DFT results

r2SCAN+rVV10 gives Y3BiSb2 (P-3m1) a N(E_F) of 0.11 per eV per atom.
DFT-r2SCAN gives Ag₄Au₅ (I4/mmm) a N(E_F) of 0.24 per eV per atom.
DFT-r2SCAN gives SrAuO₂ (Pmma) a N(E_F) of 0.12 per eV per atom.
DFT-r2SCAN gives LaNi3PtB (P6/mmm) a N(E_F) of 0.39 per eV per atom.
DFT-r2SCAN predicts that Sc4Pd2Ga (R-3m) has a N(E_F) of 0.86 per eV per atom.
DFT-r2SCAN gives LaNiRhGa (R3m) a N(E_F) of 0.51 per eV per atom.
r2SCAN+rVV10 predicts that Ba3Pd4Sb4 (Pmmm) has a N(E_F) of 0.30 per eV per atom.
DFT-r2SCAN gives Pd₇GaP₂ (I4/mmm) a N(E_F) of 0.37 per eV per atom.
DFT-r2SCAN gives La2AuAl3 (P63/mmc) a N(E_F) of 0.42 per eV per atom.
DFT-r2SCAN gives Ca₂CoGa₃ (P6₃/mmc) a N(E_F) of 0.42 per eV per atom.
DFT-r2SCAN gives Y3Cu2Si4 (C2/m) a N(E_F) of 0.40 per eV per atom.
DFT-r2SCAN predicts that Mn₄RhPd₃ (Pmmm) has a N(E_F) of 0.37 per eV per atom.
DFT-r2SCAN gives Ca₂CuIn₃ (Cm) a N(E_F) of 0.42 per eV per atom.
DFT-r2SCAN predicts that NiPdAu (P4/nmm) has a N(E_F) of 0.54 per eV per atom.
DFT-r2SCAN gives DyRu2P2 (I4/mmm) a N(E_F) of 0.37 per eV per atom.
DFT-r2SCAN predicts that Sr4Au9Ga13 (P-6m2) has a N(E_F) of 0.36 per eV per atom.
DFT-r2SCAN predicts that YRh2Cu3 (P6/mmm) has a N(E_F) of 0.86 per eV per atom.
DFT-r2SCAN gives In₂Ta₂NbS₆ (R32) a N(E_F) of 0.25 per eV per atom.
DFT-r2SCAN predicts that Sc₄Ir₅In (P4/mmm) has a N(E_F) of 0.15 per eV per atom.
DFT-r2SCAN gives Sr₂CaPt₇B₂ (R3̄m) a N(E_F) of 0.17 per eV per atom.
DFT-r2SCAN predicts that Mg₂IrCu (Fm3̄m) has a N(E_F) of 0.33 per eV per atom.
DFT-r2SCAN predicts that Y₂Fe₆Co₆P₇ (P6̄) has a N(E_F) of 0.39 per eV per atom.
r2SCAN+rVV10 predicts that Rb₃Ag₂CaCl₉ (P3̄m1) has a N(E_F) of 0.30 per eV per atom.
DFT-r2SCAN gives Sc2HfRh5B2 (P4/mbm) a N(E_F) of 0.19 per eV per atom.
DFT-r2SCAN predicts that ScPtAg (Cmcm) has a N(E_F) of 0.47 per eV per atom.
DFT-r2SCAN gives Zr₄PN₃ (P6₃/mmc) a N(E_F) of 0.20 per eV per atom.
DFT-r2SCAN predicts that VFeRuZn (F4̄3m) has a N(E_F) of 0.80 per eV per atom.
r2SCAN+rVV10 gives SnVTe₄ (C2/m) a N(E_F) of 0.46 per eV per atom.
DFT-r2SCAN predicts that Pt₂Zn₃Sn₂ (P6₃/mmc) has a N(E_F) of 0.25 per eV per atom.
DFT-r2SCAN gives ordered La₃In₀.₈Ga₀.₂ (P4/mmm) a N(E_F) of 1.26 per eV per atom.
DFT-r2SCAN predicts that SrZrPd₂Sb₂ (P3̄m1) has a N(E_F) of 0.48 per eV per atom.
DFT-r2SCAN gives Rb₃AgHg₂F₉ (P3̄m1) a N(E_F) of 0.13 per eV per atom.